First-principles data

TlZn2PuCl8 in R-3 | r2SCAN+U | EFG V_zz (Tl): 4.02 ×10²¹ V/m² | asymmetry parameter η of the Tl EFG tensor: 0.05 | EFG V_zz (Zn): -4.81 ×10²¹ V/m² | asymmetry parameter η of the Zn EFG tensor: 0.04 | magnitude of e²qQ/h at the Zn site: 14.2 MHz | highest NQR transition frequency for Zn: 4.25 MHz
C14H14Cl2N2O4 in No. 2 | HSE06 | theoretical band gap: 4.92 eV
Y6AuS5 in C2/m | r2SCAN | average volume per atom: 22.0 Å^3/atom
Cs-K-Zn-Sn compound Cs3KZn2Sn2 in No. 6 | HSE06 | theoretical band gap: 0.88 eV
calcium lanthanum yttrium selenide Ca4LaY3Se8 in No. 166 | r2SCAN+rVV10 | average volume per atom: 25.1 Å^3/atom
Y-Pt-In compound YPtIn4 in No. 63 | r2SCAN | Re ε_r at 633 nm wavelength: -4.4 | imaginary part of the dielectric function at 633 nm: 29
cesium calcium mercury fluoride Cs3Ca2HgF9 in No. 164 | r2SCAN | average electron effective mass: 1.40 mₑ
AsCuOTh in No. 129 | r2SCAN | theoretical E_gap with SO coupling: 0.00 eV
C11H13BrN2O2S2 in No. 2 | r2SCAN+rVV10 | formation energy relative to the convex hull: 305 meV atom⁻¹ | energy of cohesion: 4.55 eV atom⁻¹ | crystal density: 1.74 g cm⁻³
CsOSe2U in No. 11 | r2SCAN+rVV10 | average volume per atom: 31.2 Å^3/atom
Sc-Zr-Fe compound ScZrFe in No. 12 | r2SCAN | magnitude of e²qQ/h at the Zr site: 16.7 MHz | highest NQR transition frequency for Zr: 4.52 MHz | EFG V_zz (Fe): 3.03 ×10²¹ V/m² | asymmetry parameter η of the Fe EFG tensor: 0.98
potassium indium telluride K2In2Te3 in No. 12 | r2SCAN+rVV10 shifted to the HSE06 gap | long-wavelength limit of the optical refractive index n_∞: 2.54 | high-frequency dielectric constant: 6.46 | refractive index at 589 nm: 2.97 | long-wavelength Δn: 0.057 | optical anisotropy Δn (589 nm): 0.048 | energy at which direct absorption first reaches 1 per micrometre: 1.79 eV
PTe2Y3 in No. 12 | r2SCAN+rVV10 | EFG V_zz (P): 0.13 ×10²¹ V/m² | asymmetry parameter η of the P EFG tensor: 0.36
strontium iron plutonium oxide SrFePuO6 in No. 163 | r2SCAN+U shifted to the HSE06 gap | long-wavelength limit of the optical refractive index n_∞: 2.20 | high-frequency dielectric constant: 4.86 | refractive index at 589 nm: 2.38 | long-wavelength Δn: 0.241 | optical anisotropy Δn (589 nm): 0.337 | Abbe's number: 6.0
MgZnBr4 in C2/m | r2SCAN+rVV10 | Bader partial charge averaged over Mg sites: 1.71 e | Bader partial charge averaged over Zn sites: 1.09 e | Bader partial charge averaged over Br sites: -0.70 e
Zr-Ir-In compound ZrIrIn in No. 62 | r2SCAN | average Bader volume of Zr: 14.6 Å3 | average Bader volume of Ir: 25.9 Å3 | average Bader volume of In: 18.5 Å3
RaBi2F8 in C2/m | HSE06 | theoretical band gap: 5.68 eV
Rh-Au-Ga compound Rh2AuGa in No. 123 | r2SCAN | B_0: 198 GPa
Mg-Ir-Cu compound Mg2IrCu in No. 123 | r2SCAN | occupation n_5d per Ir atom: 8.7 | mean energy of the filled iridium 5d states measured from the Fermi level: -2.32 eV | occupation n_3d per Cu atom: 9.8 | mean energy of the filled copper 3d states measured from the Fermi level: -3.20 eV
barium gold aluminum silicide Ba2Au6AlSi in No. 71 | r2SCAN | ρλ product along the least favorable axis: 21.8 ×10⁻¹⁶ Ω m²
cobalt ruthenium oxide CoRu2O6 in No. 65 | r2SCAN+U | B/G ratio: 2.36 | longitudinal sound velocity: 7.34 km s⁻¹ | v_t: 3.82 km s⁻¹ | Debye velocity: 4.27 km s⁻¹ | characteristic Debye temperature Θ: 583 K | minimum phonon thermal conductivity: 1.7 W/(m·K)
C6H8CdN10S2 in No. 14 | r2SCAN+rVV10 | effective mass of electrons along the crystallographic b axis: 2.0 mₑ | electron effective mass at 8° from c*: 4.5 mₑ | effective electron mass at 8° to the a direction: 14 mₑ
CrO9P3 in No. 9 | r2SCAN+U | EFG V_zz (Cr): 0.31 ×10²¹ V/m² | asymmetry parameter η of the Cr EFG tensor: 0.36 | magnitude of e²qQ/h at the Cr site: 1.13 MHz | highest NQR transition frequency for Cr: 0.575 MHz
ScSb2 in Pnma | r2SCAN | Im ε_inter at ħω = 3 eV: 20 | Im ε_inter at ħω = 5 eV: 8.6
Ba-Pt-Sn compound Ba2PtSn in No. 11 | r2SCAN | Ba 5d contribution to N(E_F) in states per eV per Ba atom: 0.12 | Pt 5d contribution to N(E_F) in states per eV per Pt atom: 0.017 | Sn 5s contribution to N(E_F) in states per eV per Sn atom: 0.009 | Sn 5p contribution to N(E_F) in states per eV per Sn atom: 0.058
Ba-Ca-Zn compound BaCa2Zn6 in No. 191 | r2SCAN | σ_abs/V for a small spherical nanoparticle in water at λ = 400–700 nm: 42 μm²/μm³ | σ_abs/V for a small spherical nanoparticle in water at λ = 700–1350 nm: 3.9 μm²/μm³
AcO6Se2Tl in No. 148 | r2SCAN | formation energy: -1.66 eV atom⁻¹
VRh2Ir in Ama2 | r2SCAN | formation energy: -0.48 eV atom⁻¹
Ca-Cu-Ag compound CaCu4Ag in No. 216 | r2SCAN | C11: 144 GPa | C12: 77.5 GPa | C44: 36.6 GPa
aluminum zirconium nitride AlZr6N4 in No. 63 | r2SCAN | Re ε_r at 633 nm wavelength: -4.1 | imaginary part of the dielectric function at 633 nm: 17
Zr-Fe-Au compound Zr5Fe2Au in No. 140 | r2SCAN | formation energy: -0.16 eV atom⁻¹
FeSb3(PO4)6 in R3 | r2SCAN+U | effective mass of conduction electrons within the a–b plane: 17 mₑ | effective mass of electrons along the crystallographic c axis: 21 mₑ